PET-OMat-S (machine-learned potential) predicts that Ag5PS4I2 in Amm2 (-1% biaxial strain in the (001) plane) has a cell volume per atom of 25 Å³ per atom.

DFT (r2SCAN) predicts that Ti₂BiLiO₆ in R3, #146 (+2% biaxial strain in the (0001) plane, other dimensions held) (remark: doubtful) has a harmonic average of the effective mass of holes over crystal directions of 2.608 m_0.

DFT (PBE) gives Al₂O₃ in Pnnm, #58 (remark: doubtful) a harmonic average of the effective mass of holes over crystal directions of 2.370 m_0.

DFT (PBE) gives InAl in Fd-3m, #227 a cell volume per atom of 22 Å³ per atom.

SevenNet-l3i5 (machine-learned potential) gives Heusler FeNi2Si in Fm-3m a ΔHf of -0.3 eV atom⁻¹.

DFT (PBEsol) predicts that ZrHfO₄ in P-4m2, #115 (+1.2% biaxial strain in the (001) plane) has a strain energy per atom of 5.376 meV per atom and a mean in-plane stress (negative in compression) of 6.839 GPa.

DFT (PBEsol) gives Ti₃SrBa₂O₉ in P4mm, #99 (+2.4% biaxial strain in the (001) plane, other dimensions held) a mean NN distance of 2.102 Å, a smallest first-neighbour distance of oxygen of 1.822 Å and a longest center-to-vertex distance in the O coordination polyhedron of 2.021 Å.

DFT (PBE) gives Na2VAlO4 in C2/m (spins alternating (001) planes) a crystal density of 3.821 g/cc and a mean NN distance of 2.071 Å.

DFT (r2SCAN) gives MoVTaO₈ in Cm, #8 (at 10 GPa) a cell volume per atom of 13 Å³ per atom.

DFT (PBEsol) predicts that antifluorite K2O in Fm-3m (-1.6% uniaxial strain along [111]) (remark: without LO-TO splitting) has a highest-frequency Γ mode without LO–TO splitting of 219 cm⁻¹.

HSE06@PBE predicts that TaLi₂PO₆ in R3, #146 has a calculated minimum vertical band gap of 5.731 eV.

DFT (PBEsol) gives alpha-Sn a VRH Poisson's ratio of 0.273, a hardness (Vickers, empirical estimate) of 3.337 GPa, a longitudinal sound speed in the polycrystalline material of 3.531 km s⁻¹, a transverse elastic wave velocity in the polycrystal of 1.975 km s⁻¹ and an elastic Debye temperature θD of 200.5 K. When Sn (Fd-3m) is measured, the Debye temperature is 210 K (gray, calorimetric, low-temperature limit). When Sn (I41/amd) is measured, the Vickers hardness is 7 kgf/mm² (microhardness), the longitudinal speed of sound is 3.32 km/s (298 K) and the transverse speed of sound is 1.67 km/s (298 K). When Sn (beta (white tin), I41/amd) is measured, the Poisson's ratio is 0.33.